We ran G0W0@ωB97X-D3(BJ)//ωB97X-D3(BJ) on gaseous GaF3(py) (name: trifluoro(pyridine)gallium) (remark: not checked against measurements) and found that its binding energy of occupied level 20 counted down from the HOMO, degenerate levels counted once is 31.0 eV and its binding energy of occupied level 21 counted down from the HOMO, degenerate levels counted once is 34.9 eV.

We ran G0W0@ωB97X-D3(BJ)//ωB97X-D3(BJ) on gaseous GeCl3(acac) (name: (acetylacetonato)trichlorogermane) (remark: not checked against measurements) and found that its binding energy of occupied level 20 counted down from the HOMO, degenerate levels counted once is 20.2 eV, its binding energy of occupied level 21 counted down from the HOMO, degenerate levels counted once is 20.4 eV, its binding energy of occupied level 22 counted down from the HOMO, degenerate levels counted once is 23.7 eV, its binding energy of occupied level 23 counted down from the HOMO, degenerate levels counted once is 24.2 eV, its binding energy of occupied level 24 counted down from the HOMO, degenerate levels counted once is 24.7 eV and its binding energy of occupied level 25 counted down from the HOMO, degenerate levels counted once is 24.8 eV.